First-principles data

GGA-PBEsol run on Co5Ga3Al2 [R-3m] (remark: doubtful: it includes the strain energy of another functional's geometry) finished: E_form = -0.45 eV atom⁻¹
GGA-PBE run on CaHfCd4Sb4 [#10] (remark: doubtful: it includes the strain energy of another functional's geometry) finished: E_form = -0.18 eV atom⁻¹
PBE+D3 run on CaMgAsI [#25] finished: E_form = -0.95 eV atom⁻¹
PBE+U run on K3MnCu2F9 [#123] finished: E_form = -2.60 eV atom⁻¹
GGA-PBE run on Sn3C [#31] (remark: doubtful: it includes the strain energy of another functional's geometry) finished: E_form = 0.60 eV atom⁻¹
GGA-PBE run on Li5Rh6Ni2C4 [#65] finished: E_form = 0.01 eV atom⁻¹
DFT-LDA run on Pb3SeTe2 [#12] (remark: doubtful: it includes the strain energy of another functional's geometry) finished: E_form = -0.38 eV atom⁻¹
r2SCAN meta-GGA run on Ge2ZrTiO8 [P-42m] (remark: doubtful: it includes the strain energy of another functional's geometry) finished: E_form = -2.48 eV atom⁻¹
GGA-PBE run on KLiO [P63/mmc] finished: E_form = -1.36 eV atom⁻¹
GGA-PBE run on vanadium diselenide, atomically thin sheet finished: E_form = -0.70 eV atom⁻¹
rVV10 run on GeBi3GaTe7 [#156] finished: E_form = -0.17 eV atom⁻¹
GGA-PBE run on Ga2AlSb3 [#156], P3m1 atomic arrangement with 17% mixed pairs finished: E_form = -0.15 eV atom⁻¹
PET-OMAD-S (machine-learned potential) run on HfTa5C6 [#164] finished: E_form = -0.76 eV atom⁻¹
DFT-LDA run on GeSiCSn [#160] finished: E_form = 0.23 eV atom⁻¹
optB86b-vdW run on ZrNbN2 [#156] (remark: doubtful: it includes the strain energy of another functional's geometry) finished: E_form = -1.60 eV atom⁻¹
GGA-PBEsol run on Cd4HgTe5 [Cm] finished: E_form = -0.33 eV atom⁻¹